HSE06 on r2SCAN+rVV10 geometries gives a bilayer of WSSe (Se-W-S from the bottom) on WSSe (S-W-Se from the bottom) in AbA BcB stacking (at +4% biaxial strain, sites lettered from the bottom, anions in capitals) (remark: not checked against measurements) a splitting of the top two valence bands at K of 54 meV and a mean electrostatic potential at the upper layer's atoms minus the lower's of -45.5 mV.
HSE06 on r2SCAN+rVV10 geometries predicts that a rhombohedrally stacked H-WTe<sub>2</sub> bilayer (AbA/BcB from bottom to top) (sites lettered from the bottom, anions in capitals) (remark: not checked against measurements) has a splitting of the top two valence bands at K of 60 meV and a mean electrostatic potential at the upper layer's atoms minus the lower's of -47.3 mV.